First-principles data

When Hf2VAuC (hafnium vanadium gold carbide) (P4/mmm, #123) is calculated with DFT-r2SCAN, the magnetic moment is 0.0 μB per atom.
When the Nb-Rh-Pt compound Nb4RhPt3 (C2/m, #12) is calculated with DFT-r2SCAN, the interband ε2 (3 eV) is 16 and the interband ε2 (5 eV) is 14.
When the Pd-Sn compound Pd5Sn2 (Cccm, #66) is calculated with DFT-r2SCAN, the absorption of a small sphere in water (400 to 700 nm) is 20 μm²/μm³ and the absorption of a small sphere in water (700 to 1350 nm) is 5.1 μm²/μm³.
We ran r²SCAN+rVV10 on CuPtTe4 (copper platinum telluride) (P2/m, #10) and found that its reflectance (450 nm) is 68 %, its reflectance (550 nm) is 70 %, its reflectance (633 nm) is 71 % and its reflectance (650 nm) is 72 %.
We ran DFT-r2SCAN on the Sc-Ti-Cu-Zn compound ScTiCuZn (F-43m, #216) and found that its states at the Fermi level is 0.55 per eV per atom.
When the Mn-Co-Ga compound Mn2CoGa (Imm2, #44) is calculated with DFT-r2SCAN (remark: metallic, and in good metals electrons carry most of the heat), the bulk over shear modulus is 1.49, the longitudinal sound speed is 5.38 km/s, the transverse sound speed is 3.20 km/s, the mean sound speed is 3.54 km/s, the Debye temperature is 448 K and the minimum lattice thermal conductivity is 1.2 W/(m K).
When Ba(ClO4)2·3H2O (P63/m) is calculated with DFT-r2SCAN, the distance to the next valence band is 0.00 eV.
We ran r²SCAN+U on Ba2CeNiO5 (barium cerium nickel oxide) (Cmc2_1, #36) and found that its electrons per atom (filled shells, Ni 3d) is 8.2, its band centre from the valence band top (filled shells, Ni 3d) is -3.29 eV, its electrons per atom (filled shells, O 2p) is 5.1 and its band centre from the valence band top (filled shells, O 2p) is -2.09 eV.
When Cs2CuF4 (cesium copper fluoride) (I4/mmm, #139) is calculated with DFT-r2SCAN, the effective density of valence states at 300 K is 1.3e+21 per cm³, the distance to the next valence band of its spin is 0.95 eV and the distance to the valence top of the other spin is 0.65 eV.
When Ag5NpS5 (silver neptunium sulfide) (C2/m, #12) is calculated with DFT-r2SCAN, the magnetic moment is 0.0 μB per atom.
When iron(III) tantalate (Cmm2, #35) is calculated with r²SCAN+U, the effective density of valence states at 300 K is 1.5e+20 per cm³, the distance to the next valence band of its spin is 0.07 eV and the distance to the valence top of the other spin is 0.05 eV.
We ran r²SCAN+rVV10 on Zn4MnSe5 (zinc manganese selenide) (I-4, #82) and found that its electron effective mass is 0.19 electron masses.